Calculated properties

At the DFT-PBEsol level, cubic Cu7Sn (space group Fm-3m, #225) shows a lowest optical phonon at the zone centre (negative if imaginary) of 82.60 cm⁻¹.
According to SCAN+rVV10, Au2In2BiSb (space group P-4m2) (+3% biaxial strain in the (001) plane) has a density of states within about 0.2 eV of the Fermi level of 0.321 states/eV per atom and a mean in-plane stress, positive in tension of 2.897 GPa.
At the DFT-PBEsol level, tetragonal ClO2PbY (space group I4mm, #107) (remark: without LO-TO splitting) shows a highest zone-center phonon frequency of 490 cm⁻¹.
At the DFT-HSE06 level, FeRhCoSi (space group F-43m) (+2% uniaxial strain along [001]) shows a volume of 12.4 Å³ per atom.
At the HSE06+D3(BJ) level, trigonal BrIrTe (space group P3m1, #156) (constrained to the IrTeCl lattice) shows a calculated smallest direct gap of 2.071 eV.
At the DFT-PBEsol level, tetragonal CuIr (space group P4/nmm, #129) shows a lowest optical phonon at the zone centre (negative if imaginary) of 120.5 cm⁻¹, a resistivity from phonons at 300 K (in the basal plane) of 14.73 μΩ cm, a resistivity from phonons at 300 K (along c) of 13.22 μΩ cm, an electron-phonon coupling constant λ of 0.292 and an electrons' mean free path at 300 K of 8.401 nm.
According to B3LYP, orthorhombic Al5NP4 (space group Imm2, #44) has a calculated smallest direct gap of 1.924 eV.
At the TPSS level, orthorhombic zinc silicate (space group Cmmm, #65) shows a calculated smallest direct gap of 2.044 eV. Measurements on Zn2SiO4 (willemite, R-3) find a band gap of 5.4 eV.
At the MACE-MPA-0 (machine-learned potential) level, MgZnZr2Rh2 (space group Imma) shows a volume of 17.3 Å³ per atom.
At the PET-OMat-S (machine-learned potential) level, trigonal AuNi3Sn2 (space group P-3m1, #164) shows a volume of 15.2 Å³ per atom.
At the DFT (LDA) level, orthorhombic Cl4CsKPd (space group Pmmm, #47) (remark: doubtful) shows a mean electron effective mass of 1.23 electron masses.
According to HISS+SOC, orthorhombic Ir3Mo2PtW2 (space group Cmm2, #35) has a density of states within about 0.2 eV of the Fermi level of 0.437 states/eV per atom.
According to DFT-HSE06, rhombohedral C2MoTi (space group R3m, #160) has a volume of 10.1 Å³ per atom.
According to DFT-PBEsol, MnPtO3 (space group R-3) (remark: doubtful) has a hole mass (harmonic mean over directions) of 1.662 m_e.
At the ωB97X level, triclinic Ag2Cs2HfSSe3 (space group P1, #1) shows a calculated band gap of 7.08 eV.
According to PET-OMAD-S (machine-learned potential), rhombohedral Al3Ga4N3Sb4 (space group R3m, #160) has an elastic constant C11 of 47.93 GPa, an elastic constant C12 of 72.81 GPa, an elastic constant C13 of 57.01 GPa, an elastic constant C33 of 132.7 GPa and an elastic constant C44 of 26.20 GPa.
According to MACE-MPA-0 (machine-learned potential), orthorhombic Cd3HgS3Se (space group Amm2, #38) has a bulk modulus of 47 GPa.
According to AM05, tetragonal PdRhTi4 (space group P4/mmm, #123) (under biaxial strain of -3% in the (001) plane, other dimensions fixed) has a density of states within about 0.2 eV of the Fermi level of 0.637 states/eV per atom, an energy relative to the unstrained cell of 33.87 meV/atom and a mean in-plane stress, positive in tension of -12.85 GPa.
At the DFT-r2SCAN level, monoclinic BeBrCl3Cu2 (space group Cm, #8) shows a formation energy of -0.97 eV per atom.
At the DFT (LDA) level, orthorhombic AgHS (space group Aem2, #39) (under biaxial strain of +1.5% in the (100) plane, other dimensions fixed) (remark: doubtful: it relaxed to a cell whose proportions differ from the given one's by over 8%) shows an energy relative to the unstrained cell of 1.380 meV/atom and a mean in-plane stress, positive in tension of 1.043 GPa.
At the r²SCAN+SOC level, rhombohedral Cd5Mg2STe6 (space group R3m, #160) shows a calculated band gap of 0.65 eV.
At the MACE-MPA-0 (machine-learned potential) level, LaScNi2 (space group Amm2) (remark: without LO-TO splitting) shows a highest zone-center phonon frequency of 174 cm⁻¹.
According to DFT (LDA), Y2InCu3 (space group P4mm) (on the lattice of Y2AgCu3) has a density of states within about 0.2 eV of the Fermi level of 0.495 states/eV per atom.
At the DFT (LDA) level, BeAl2Te3Se (space group P1) (+3% uniaxial strain along [100]) shows a volume of 26.3 Å³ per atom.